hybrid DFT (HSE06) gives Nb2MoSi2 (space group P4/mbm) a density of states within about 0.4 eV of the Fermi level of 0.474 states/eV per atom.
r2SCAN+SOC gives Hf_Al^{×} (next to 8 Al and 4 Hf) in Al5Cr2Hf (space group C2/m, no. 12) (32-atom cell) a density of states within about 0.4 eV of the Fermi level of 0.639 states/eV per atom.
r2SCAN+rVV10 predicts that Co4GaInY4 (space group C2, no. 5) has a density of states within about 0.4 eV of the Fermi level of 0.794 states/eV per atom, a spin polarisation near the Fermi level of -25.27 %, a largest spin moment on one atom of 0.977 μB and an energy of mixing from Y2Co2Ga and Y2Co2In in the C2/c structure of 5.402 meV/atom.
DFT (r2SCAN) gives Zn substituting for Al in PtPdAl (space group Pnma) (1 in 8) a density of states within about 0.4 eV of the Fermi level of 0.323 states/eV per atom.